Simulation summary

VCoCsF6 (P-1, No. 2) was studied in r2SCAN+U, where its effective mass of holes at 4° to the c-axis equals 16 mₑ and its effective mass of holes in a direction inclined at 4° to [1−10] equals 24 mₑ.
VThO4F (C2/m, No. 12) was studied in DFT (r2SCAN), where its hole eff. mass (7° from ab-plane normal) equals 2.3 mₑ, its effective mass of holes at 7° to the a-axis equals 4.2 mₑ and its b-axis hole mass mh,b equals 17 mₑ.
Within r2SCAN+U, MnZnNa2O4 (P2/m, No. 10) is found to have a b-axis hole mass mh,b of 0.74 mₑ and a hole effective mass along [100] of 2.0 mₑ.
Cd2HgMgSe4 (I-42m, No. 121) was studied in r2SCAN+rVV10, where its basal-plane hole effective mass equals 0.86 mₑ and its effective hole mass along the crystallographic c axis equals 0.85 mₑ.
Within r2SCAN+rVV10, ZrHTeBr (R3m, No. 160) is found to have a basal-plane hole effective mass of 0.60 mₑ and an effective hole mass along the crystallographic c axis of 1.6 mₑ.
UGaTlCl6 (P-31c, No. 163) was studied in r2SCAN+U, where its basal-plane hole effective mass equals 1.2 mₑ and its effective hole mass along the crystallographic c axis equals 2.2 mₑ.
NpAcBaO6 (P-31c, No. 163) was studied in DFT (r2SCAN), where its basal-plane hole effective mass equals 2.4 mₑ and its effective hole mass along the crystallographic c axis equals 2.0 mₑ.
Within r2SCAN+rVV10, C9H12O8Zn (P-1) is found to have an effective mass of holes at 6° to the a-axis of 15 mₑ and an effective hole mass along a direction 19 degrees from the crystallographic b axis of 33 mₑ.
Within r2SCAN+U, OsFeRbO6 (P312, No. 149) is found to have a basal-plane hole effective mass of 5.1 mₑ.
Within r2SCAN+rVV10, HfTb2Cs2Te6 (C2/m, No. 12) is found to have a b-axis hole mass mh,b of 0.31 mₑ, a hole effective mass along [100] of 0.32 mₑ and a mh* (⊥ ab plane) of 10 mₑ.
Li3BaSr2BiSb2 (Amm2) was studied in r2SCAN+rVV10, where its hole effective mass along [100] equals 0.19 mₑ, its b-axis hole mass mh,b equals 0.66 mₑ and its effective hole mass along the crystallographic c axis equals 0.71 mₑ.
Within DFT (r2SCAN), ScCuSrSeS2 (Cmcm, No. 63) is found to have a hole effective mass along [100] of 0.38 mₑ, an effective hole mass along the crystallographic c axis of 0.97 mₑ and a b-axis hole mass mh,b of 4.5 mₑ.
Within r2SCAN+U, Mo5Fe3Mg2Sr10O30 (P-1, No. 2) is found to have an effective mass of holes in a direction inclined at 2° to [1−10] of 13 mₑ.
Within r2SCAN+U, FrBa2Co2F9 (R3m) is found to have a basal-plane hole effective mass of 31 mₑ.
Within r2SCAN+rVV10, C8H8I2 (P2_1/c, No. 14) is found to have an effective mass of holes in a direction inclined at 17° to [10−1] of 3.2 mₑ, a b-axis hole mass mh,b of 4.0 mₑ and an effective mass of holes in a direction inclined at 5° to [101] of 13 mₑ.
Within r2SCAN+rVV10, Ru2K4OCl10 (I4/mmm, No. 139) is found to have a basal-plane hole effective mass of 1.8 mₑ.
Within r2SCAN+rVV10, CdMgRb2As2 (P-4m2, No. 115) is found to have a basal-plane hole effective mass of 0.41 mₑ and an effective hole mass along the crystallographic c axis of 5.4 mₑ.
NpPaMnO6 (C2/c, No. 15) was studied in r2SCAN+U, where its effective mass of holes at 19° to the c-axis equals 16 mₑ, its b-axis hole mass mh,b equals 19 mₑ and its m* of holes at 19° from the normal to (100) equals 22 mₑ.
Within DFT (r2SCAN), KNaMgO2 (C2/c) is found to have a b-axis hole mass mh,b of 4.9 mₑ, an effective mass of holes at 8° to the a-axis of 5.9 mₑ and a hole eff. mass (8° from ab-plane normal) of 8.2 mₑ.
NaAgBrCl (P-6m2) was studied in r2SCAN+rVV10, where its basal-plane hole effective mass equals 4.4 mₑ and its effective hole mass along the crystallographic c axis equals 0.41 mₑ.
Within r2SCAN+U+rVV10, CrHgCl2 (C2/m, No. 12) is found to have a b-axis hole mass mh,b of 0.70 mₑ, an effective hole mass along the crystallographic c axis of 0.72 mₑ and an effective mass of holes normal to the (100) plane of 28 mₑ.
Within DFT (r2SCAN), SrCoGe (Pnma) is found to have a hole effective mass along [100] of 2.6 mₑ, a b-axis hole mass mh,b of 3.4 mₑ and an effective hole mass along the crystallographic c axis of 3.7 mₑ.
chalcopyrite GaLiTe2 was studied in r2SCAN+rVV10, where its basal-plane hole effective mass equals 0.67 mₑ and its effective hole mass along the crystallographic c axis equals 0.44 mₑ.
UMnMgO6 (P4_2nm, No. 102) was studied in r2SCAN+U, where its basal-plane hole effective mass equals 4.1 mₑ and its effective hole mass along the crystallographic c axis equals 1.3 mₑ.